{"formula": "Ta2Ni3Rh3", "sg": "No. 47", "xc": "r2SCAN", "permittivity at 633 nm (ε1)": 19, "permittivity at 633 nm (ε2)": 40}
{"formula": "YAg3Ga", "sg": "No. 59", "xc": "r2SCAN", "permittivity at 633 nm (ε1)": -1.9, "permittivity at 633 nm (ε2)": 12}
{"formula": "La8Al2Si", "sg": "C2/m", "xc": "r2SCAN", "permittivity at 633 nm (ε1)": -7.1, "permittivity at 633 nm (ε2)": 25}
{"formula": "Zr7Bi2", "sg": "No. 189", "xc": "r2SCAN", "permittivity at 633 nm (ε1)": -1.5, "permittivity at 633 nm (ε2)": 24}